DFT results

InPt₅ (010) [C2/m], 8.5 Å film by PBEsol -> N(E) within ~0.2 eV of EF 1.242 states/eV per atom
Cu₂MoPt₃ (101) [P4/mmm], 5.3 Å film by r2SCAN+SOC -> N(E) within ~0.2 eV of EF 0.710 states/eV per atom
Hf4Fe [I4/m] by r2SCAN -> N(E) within ~0.2 eV of EF 0.952 states/eV per atom, spin polarization P close to the Fermi level 1.67 %, highest spin magnetic moment among all atomic sites 1.283 μB
L10 PtV by WC -> N(E) within ~0.2 eV of EF 0.714 states/eV per atom, mean Fermi velocity ⟨vF⟩ 4.483 10⁵ m/s
Ni5In [Cmmm] by GAM -> N(E) within ~0.2 eV of EF 1.403 states/eV per atom, spin polarization P close to the Fermi level -64.50 %, highest spin magnetic moment among all atomic sites 0.418 μB
Pd3Cu2 [P4/mmm] by r2SCAN -> N(E) within ~0.2 eV of EF 0.898 states/eV per atom
Ba₃Rh (100) [Cmcm], 10.6 Å film by AM05 -> N(E) within ~0.2 eV of EF 0.786 states/eV per atom
Cu₅Pd (100) [Cmmm], 3.7 Å film by r2SCAN+SOC -> N(E) within ~0.2 eV of EF 0.305 states/eV per atom
CHf₂Ni [Cmcm] by PBEsol -> N(E) within ~0.2 eV of EF 0.430 states/eV per atom
CuSrZn₃ [Cmcm] by HSE06 -> N(E) within ~0.2 eV of EF 0.469 states/eV per atom
PtSn4-type IrSn₄ (010), 11.5 Å film by r2SCAN+SOC -> N(E) within ~0.2 eV of EF 0.464 states/eV per atom
Au₂InTh, (110) film, about 12 Å thick by HSE06 -> N(E) within ~0.2 eV of EF 0.434 states/eV per atom
Al₃CoCu₂ (11-20) [P3m1], 5.4 Å film by r2SCAN+rVV10 -> N(E) within ~0.2 eV of EF 0.385 states/eV per atom, spin polarization P close to the Fermi level -9.76 %, highest spin magnetic moment among all atomic sites 1.742 μB
CuIn₂Pd₃ (110) [P4/mmm], 4.6 Å film by HSE06 -> N(E) within ~0.2 eV of EF 0.378 states/eV per atom
NbW (010) [Cmmm], 6.8 Å film by HSE06 -> N(E) within ~0.2 eV of EF 0.729 states/eV per atom
BiCuZn (110) [F-43m], 4.4 Å film by HSE06 (remark: doubtful) -> N(E) within ~0.2 eV of EF 0.177 states/eV per atom
CN₂NbTi₂ [I4mm] by PBEsol -> N(E) within ~0.2 eV of EF 0.312 states/eV per atom
BaGe₂MgPt [I-4m2] by LDA -> N(E) within ~0.2 eV of EF 0.423 states/eV per atom
Ta4SnC2P [P-6m2], (11-20) surface, 4.9 Å film by r2SCAN+SOC -> N(E) within ~0.2 eV of EF 0.499 states/eV per atom
CoNiSi [Pnma], (110) surface, 4.4 Å film by HSE06 -> N(E) within ~0.2 eV of EF 0.215 states/eV per atom, spin polarization P close to the Fermi level 64.77 %, highest spin magnetic moment among all atomic sites 1.889 μB
CoFeSi (010) [Pnma], 3.7 Å film by r2SCAN -> N(E) within ~0.2 eV of EF 0.615 states/eV per atom, spin polarization P close to the Fermi level -52.46 %, highest spin magnetic moment among all atomic sites 2.778 μB
GeTi₅ (010) [Cmmm], 12.7 Å film by r2SCAN+SOC -> N(E) within ~0.2 eV of EF 1.473 states/eV per atom
AlCa₂F₈ (100) [C2/m], 4.4 Å film by mBEEF (remark: doubtful: the average over energy may be far from the value at the Fermi level itself, and can even change the other way) -> N(E) within ~0.2 eV of EF 0.557 states/eV per atom
Sc4PdAg3 [P4/mmm], (110) surface, 11.8 Å film by HSE06 (remark: doubtful: the k-mesh, or the interpolation on it, may be too coarse) -> N(E) within ~0.2 eV of EF 0.629 states/eV per atom